First-principles data

Compound	Case	Theory	Remark	Result
inward diffusion of H at the stepped Mo(321) surface	the most weakly bound atom of an adsorbed layer of 10.8 H atoms/nm² (6 per cell), with the others left on the surface, from its most stable site up to 2.15 Å deep to that 2.15 to 4.3 Å deep	rev-vdW-DF2	not checked against measurements; not the effective barrier, as the route passes a lower minimum that would trap the atom	saddle-point energy relative to the initial site, ZPE not included 0.47 eV
ferroelectric orthorhombic HfO₂	O-site N (NO), O site with Hf coordination number 3 and average bond distance 2.10 Å, supercell moment 1 μB for charge +2, 0 μB for charge +1, metastable atomic arrangement for charge +1	r²SCAN	from an extrapolated curve; such barriers missed their lab check, and real ones can be far lower	classical barrier for hole capture at charge state +1 (configuration-coordinate diagram) 0.01 eV